DFT results

Task: estimate the r2SCAN+rVV10 on rev-vdW-DF2 geometries result for an ordered monolayer of the thiol C11H24S (R-SH → RS* + ½ H2, R = undecyl) on uncoated RuAl(110) substrate (remark: not checked against measurements; r2SCAN+rVV10's magnetism here may be an artefact; a small difference, which magnifies errors).
Answer: ΔE_rxn per additional molecule for a coverage change from 3.19 to 3.99 nm⁻² (exothermic if negative) -3.4 eV and ΔE_rxn per additional molecule for a coverage change from 3.99 to 5.32 nm⁻² (exothermic if negative) -2.4 eV

Q: What does r2SCAN+rVV10 on rev-vdW-DF2 geometries give for an ordered monolayer of the phosphonic acid C12H11O3P (R-PO(OH)2 → RPO3H* + H*, R = biphenyl-4-yl, H* on a surface anion) on pristine (110) surface of rutile TiO2 (remark: not checked against measurements; sensitive to the slab's thickness; a small difference, which magnifies errors; at one density or more, not every molecule is bonded to the surface; at one density or more, protons moved, so the layer isn't quite the equation's product)?
A: The ΔE_rxn per additional molecule for a coverage change from 3.49 to 5.23 nm⁻² (exothermic if negative) is -1.3 eV.

Task: estimate the rev-vdW-DF2 result for an ordered monolayer of the thiol C8H18S (R-SH → RS* + ½ H2, R = octyl) on bare Nb(110) (remark: not checked against measurements; a small difference, which magnifies errors).
Answer: ΔE_rxn per additional molecule for a coverage change from 3.72 to 4.34 nm⁻² (exothermic if negative) -3.4 eV and ΔE_rxn per additional molecule for a coverage change from 4.34 to 5.21 nm⁻² (exothermic if negative) -2.1 eV

Task: estimate the optB88-vdW on rev-vdW-DF2 geometries result for an ordered monolayer of the alkene C8H8 (C-H* + R-CH=CH2 → C-CH2CH2R*, R = phenyl) on fully H-terminated diamond (111), i.e. one H atop each top-layer C (remark: not checked against measurements; a small difference, which magnifies errors).
Answer: ΔE_rxn per additional molecule for a coverage change from 3.65 to 4.56 nm⁻² (exothermic if negative) -1.4 eV and ΔE_rxn per additional molecule for a coverage change from 4.56 to 5.21 nm⁻² (exothermic if negative) 2.5 eV

Task: estimate the optB88-vdW on rev-vdW-DF2 geometries result for an ordered monolayer of the phosphonic acid C8H19O3P (R-PO(OH)2 → RPO3H* + ½ H2, R = octyl) on clean platinum (111) surface (remark: not checked against measurements; a small difference, which magnifies errors; at one density or more, includes a rearrangement of the surface).
Answer: ΔE_rxn per additional molecule for a coverage change from 3.75 to 4.28 nm⁻² (exothermic if negative) -1.5 eV and ΔE_rxn per additional molecule for a coverage change from 4.28 to 5.00 nm⁻² (exothermic if negative) -2.0 eV

Task: estimate the optB88-vdW on rev-vdW-DF2 geometries result for an ordered monolayer of the phosphonic acid C2H7O3P (R-PO(OH)2 → RPO3H* + H*, R = ethyl, H* on a surface anion) on bare wurtzite ZnO(10-10) (remark: not checked against measurements; a small difference, which magnifies errors; at one density or more, a proton has passed between the heads, so the equation gives their average form).
Answer: ΔE_rxn per additional molecule for a coverage change from 2.98 to 3.98 nm⁻² (exothermic if negative) -2.0 eV

Q: What does BEEF-vdW on rev-vdW-DF2 geometries give for an ordered monolayer of the carboxylic acid C12H25NO2 (R-COOH → RCOO* + H*, R = 11-aminoundecyl, H* on a surface anion) on bare m-WO3(001) surface (remark: not checked against measurements; a small difference, which magnifies errors; at one density or more, protons moved, so the layer isn't quite the equation's product)?
A: The ΔE_rxn per additional molecule for a coverage change from 1.84 to 3.69 nm⁻² (exothermic if negative) is -1.8 eV.

Q: What does optB88-vdW on rev-vdW-DF2 geometries give for an ordered monolayer of the phosphonic acid C12H11O3P (R-PO(OH)2 → RPO3H* + ½ H2, R = biphenyl-4-yl) on clean copper (100) surface (remark: not checked against measurements; a small difference, which magnifies errors)?
A: The ΔE_rxn per additional molecule for a coverage change from 3.94 to 4.51 nm⁻² (exothermic if negative) is -1.7 eV.